First-principles data

## rock-salt AlAs (Fm-3m)
PBE results
remark: doubtful: it includes the strain energy of another functional's geometry
energy relative to the zinc blende structure: 276.2 meV/atom